Computed values

Cr adatom on W(110) by r2SCAN+rVV10 (remark: functionals disagree on its spin) → shortest distance to an W atom at the transition state of the lowest-barrier hop 2.61 angstrom, transition-state height above the clean surface's topmost atom, for the lowest-barrier hop 2.18 angstrom, atoms-in-molecules (AIM) charge at the saddle point of the minimum-barrier hop 0.37 e, adatom local spin magnetic moment, magnitude, by Hirshfeld analysis at the saddle of the minimum-barrier hop 4.22 μB